compound, case, method, bond length P-Mn (at the defect) [Å]
GaN, "complex of Mn replacing Ga and P replacing N, defect charge +2, point group C3v", RPBE at r2SCAN's lattice, 2.127